Computed values

[Zn(OH)<sub>2</sub>(H<sub>2</sub>O)<sub>3</sub>]⁰(aq), trigonal bipyramidal, singlet by B3LYP-D4/C-PCM with 12 explicit outer waters -> mean bond length from Zn to hydroxide 1.955 Å, mean bond length from Zn to water 2.208 Å, mean number of hydrogen bonds donated to the outer waters 6.5, mean number of hydrogen bonds accepted from the outer waters 6